DFT results

PBEsol gives TiHf₂TaSi₄ (space group Pmmm) a formation energy from the elements of -0.5 eV atom⁻¹. In the lab, Ca2SiO4 (β (larnite), P21/c) shows a formation enthalpy of -2255 kJ/mol (298.15 K). r2SCAN predicts that Ca₂SiO₄ (space group P6₃mc) has a formation energy from the elements of -3.1 eV atom⁻¹. PBE predicts that an atomically thin sheet of ZnSiS₃ (remark: doubtful: it includes the strain energy of another functional's geometry) has a formation energy from the elements of -0.4 eV atom⁻¹. WC predicts that Li₃Mg₅ (space group P3m1) (remark: doubtful: it includes the strain energy of another functional's geometry) has a formation energy from the elements of 0.0 eV atom⁻¹.